Simulation summary

Crystal & Symmetry & Method & Result \\
\hline
orthorhombic CaNi$_6$Sn$_6$ & Immm & r2SCAN meta-GGA & closest Ni–Sn contact distance 2.63 Å; closest Ca–Sn contact distance 2.89 Å \\
tetragonal Sr$_2$PdPt$_4$Sn$_3$ & P-4m2 & r2SCAN meta-GGA & closest Pt–Sn contact distance 2.61 Å; closest Pd–Pt contact distance 2.73 Å; closest Sr–Pt contact distance 3.31 Å \\
rhombohedral Rb$_3$Re$_2$O$_8$ & R-3m & r2SCAN meta-GGA & closest Re–O contact distance 1.75 Å; closest Rb–O contact distance 2.84 Å \\
tetragonal FeRh$_{12}$Ir$_3$ & P4/mmm & r2SCAN meta-GGA & closest Fe–Rh contact distance 2.68 Å; shortest Rh–Rh distance 2.68 Å; closest Rh–Ir contact distance 2.69 Å \\